Hf₅Fe₄Al (space group P4/mmm)
functional: DFT-PBEsol
average DOS within approximately ±0.2 eV of the Fermi level: 0.575 states/eV per atom
G_H: 61.63 GPa
Young's modulus (Voigt–Reuss–Hill average): 164.1 GPa
elastic tensor component C11: 264.0 GPa
elastic tensor component C12: 88.44 GPa
elastic tensor component C13: 138.1 GPa

Ca₄YSe₅ (space group I4/mmm), (001) surface, thickness t = 14.6 Å
functional: HISS
work function Φ: 2.16 eV

Ta₅W₄Mo (space group P4/mmm)
functional: DFT-PBEsol
average volume per atom: 16.5 Å³/atom

RuCo (space group P3m1), Mn(Co) (site 1 of 5), doped with 20% manganese
functional: DFT-PBEsol
average DOS within approximately ±0.4 eV of the Fermi level: 1.107 states/eV per atom
near-E_F spin polarization: -5.63 %
total magnetization of the cell: 4.078 μ_B
maximum local spin moment: 1.490 μ_B

CaB2GeO6 (space group R-3), Bi substituting for Ge, 1 in 4
functional: optB86b-vdW
remark: doubtful: it includes the strain energy of another functional's geometry
substitution energy: 2.99 eV

ZrSSe (space group Pmn21), sheet, 3 layers
functional: rVV10
cleavage energy E_cl: 0.37 J/m^2

Zr₂PtGeSi (space group C2/m)
functional: PET-OMat-S (machine-learned potential)
enthalpy of formation: -0.99 eV atom⁻¹

Rb₃PtO₄ (space group I4/mmm), neutral Rbᵢ, cell size N_atoms = 32
functional: DFT-PBEsol
average DOS within approximately ±0.4 eV of the Fermi level: 0.917 states/eV per atom

Ta₅AlSi₂ (space group I4/mcm), Ge(Si), doped with 25% germanium
functional: hybrid DFT (HSE06)
average DOS within approximately ±0.4 eV of the Fermi level: 0.210 states/eV per atom

La₅Pb₃Sb (space group P6₃/mcm), neutral V(Pb), 36-atom simulation cell, with respect to the elemental phases
functional: PET-OMAD-S (machine-learned potential)
ΔE_f: 1.73 eV

BeCdSn₂As₄ (space group I-4), (100) surface, thickness t = 8.7 Å
functional: r2SCAN+rVV10
remark: doubtful: it includes the strain energy of another functional's geometry
surface formation energy: 0.94 J/m^2

Hg₂ZnO₃ (space group Cmc2₁), (100) surface, thickness t = 10.5 Å
functional: HISS
conduction band minimum below the vacuum level: 4.42 eV

In₅GaTeSe₅, neutral V(In) (site 3 of 5) in a sheet, cell size N_atoms = 36
functional: DFT (LDA)
remark: doubtful
work function Φ: 5.65 eV

W₂Mo₃S₁₀ (space group Cm), two-dimensional crystal, 1-layer
functional: r2SCAN+rVV10
cleavage energy E_cl: 0.36 J/m^2

La₅Ag₄Cu (space group P4/mmm), (110) surface, thickness t = 7.8 Å
functional: hybrid DFT (HSE06)
remark: doubtful: it includes the strain energy of another functional's geometry
surface formation energy: 0.81 J/m^2

Y2ZnAl (space group Amm2), neutral Zn vacancy, 24-atom cell
functional: DFT (r2SCAN)
average DOS within approximately ±0.4 eV of the Fermi level: 0.955 states/eV per atom

BaPt₃Cu₂ (space group P6/mmm), neutral Hᵢ, cell size N_atoms = 36
functional: DFT (r2SCAN)
average DOS within approximately ±0.4 eV of the Fermi level: 0.446 states/eV per atom

MgZrPd₂ (space group P4/mmm), (110) surface, thickness t = 9.1 Å
functional: HSEsol
remark: doubtful: it includes the strain energy of another functional's geometry
surface formation energy: 1.36 J/m^2

L12 NbCo₃
functional: MS1
average DOS within approximately ±0.4 eV of the Fermi level: 0.642 states/eV per atom

Ge₂SSe, neutral V(Se) in a sheet, cell size N_atoms = 32
functional: hybrid DFT (HSE06)
calculated widest gap in the density of states around E_F: 1.249 eV
calculated energy gap between occupied and unoccupied states: 1.249 eV

Sr₂In₃ (space group Fdd2), neutral V(In) (10-fold site), 30-atom supercell, In-rich conditions
functional: DFT-PBEsol
ΔE_f: 0.99 eV

Al6P2As3Sb (space group P3m1), neutral P-on-Sb antisite, 48-atom cell, from the pure elements
functional: AM05
remark: doubtful: it includes the strain energy of another functional's geometry
ΔE_f: -1.21 eV

V₂MoO₆ (space group P4₂/mnm), (100) surface, thickness t = 9.3 Å
functional: r2SCAN+rVV10
magnetization M: 0.33 μB per atom

PtCu₄Ga (space group P-3m1), (10-10) surface, thickness t = 3.6 Å
functional: DFT (r2SCAN)
surface formation energy: 1.55 J/m^2

KNaPH (space group P3m1), (11-20) surface, 14.9 Å film
functional: DFT (r2SCAN)
surface formation energy: 0.30 J/m^2

CuBSSe (space group I2₁2₁2₁), Ga(B), 1 of 10 replaced
functional: DFT (r2SCAN)
substitution energy: -0.87 eV

Hf₂PtGa₂ (space group C2/m), (100) surface, thickness t = 9.0 Å
functional: r2SCAN+SOC
work function Φ: 4.26 eV

ilmenite-type MgGeO₃, Mn(Mg), 1 of 8 replaced
functional: mTASK
total magnetization of the cell: 5 μ_B
maximum local spin moment: 4.648 μ_B

Mg4In5Ga, (001) film, about 14 Å thick (on the ordered crystal's own axes), with Al for the outermost In
functional: DFT-PBEsol
average nearest-neighbour interatomic distance: 2.867 angstrom
vertical distance between the top and bottom atoms: 11.50 angstrom
nearest-neighbor distance between a substituted site and the rest of the film: 2.759 angstrom

MgZn2Te3 (space group Cc)
functional: HSE12s
calculated E_g (direct): 2.582 eV

Mn2CoNi (space group C2/m)
functional: DFT (LDA)
remark: doubtful: it includes the strain energy of another functional's geometry
E_mix (ref. MnCo and MnNi, both Pmma): 23.27 meV atom⁻¹

IrRh4Al5 (space group P4/mmm)
functional: HSE12s
average DOS within approximately ±0.4 eV of the Fermi level: 0.215 states/eV per atom